First-principles data

Compound & Space group & System & Method & Remark & Result \\
\hline
barium strontium oxide (Ba2Sr2O3) & Cmm2 & - & DFT-r2SCAN & - & bulk elastic modulus 39 GPa \\
Ga3In4P6As & Cm & neutral indium monovacancy (site 2 of 4), 42-atom supercell, elemental reference states & DFT-HSE06 & doubtful: it includes the strain energy of another functional's geometry & formation enthalpy 3.4 eV \\
RhCoCu2Al6 & P3m1 & Fe substituting for Al (next to 6 Al, 1 Co, 1 Cu and 3 Rh), 1 in 18 & DFT-PBEsol & - & a-axis lattice constant 4.066 Å; c 10.01 Å; avg. dopant–NN distance (11 neighbors) 2.701 Å; relative change in mean atomic volume -0.425 % \\
Rb2Se5 & C2/m & - & DFT (LDA) & - & calculated smallest valence-to-conduction band gap at the same k-point 0.971 eV \\